{"compound": "Al2Lu", "space_group": "Fd-3m", "system": "stoichiometric crystal", "method": "r2SCAN + transition-state theory with r2SCAN vibrations", "remark": "this method missed its lab check on diffusion in compounds; a lower path may exist", "Arrhenius activation energy of the Lu net-transport diffusion coefficient (not the tracer one) at 300 °C [eV]": 2.83, "log₁₀(D / cm² s⁻¹) for net Lu transport at 100 °C (non-tracer)": -40.2, "log₁₀(D / cm² s⁻¹) for net Lu transport at 300 °C (non-tracer)": -26.8, "log₁₀(D / cm² s⁻¹) for net Lu transport at 400 °C (non-tracer)": -23.1, "frequency factor D0 for net Lu transport (not the tracer value) [cm²/s]": 0.01, "ΔV* for Lu diffusion (net transport, not tracer) [atomic volumes]": 1.42}
{"compound": "an isolated pair of neutral Ne and Ga atoms", "system": "lowest electronic state found", "method": "scalar-relativistic r2SCAN", "gap from the lowest to the next electron configuration found with the atoms 0.5 Å apart [eV]": 0.73, "gap from the lowest to the next electron configuration found with the atoms 0.6 Å apart [eV]": 0.66, "gap from the lowest to the next electron configuration found with the atoms 0.7 Å apart [eV]": 0.48, "gap from the lowest to the next electron configuration found with the atoms 0.8 Å apart [eV]": 0.04, "gap from the lowest to the next electron configuration found with the atoms 2.2 Å apart [eV]": 0.89, "gap from the lowest to the next electron configuration found with the atoms 2.4 Å apart [eV]": 0.61}
{"compound": "the Σ35 (513)[11-2] symmetric tilt grain boundary in CsCl-type IrAl", "method": "r2SCAN meta-GGA", "remark": "not checked against measurements", "ideal work of separation [J/m^2]": 3.18}
{"compound": "rutile GeO2", "space_group": "P4_2/mnm, tetragonal", "system": "tin replacing germanium", "method": "DD-RSH-CAM", "dNN(Sn–O) at q = +2 [Å]": 1.90, "distance of the Sn atom from the lattice site, charge +2 [Å]": 0.33, "dNN(Sn–O) at q = 0 [Å]": 2.01, "distance of the Sn atom from the lattice site, charge 0 [Å]": 0.00}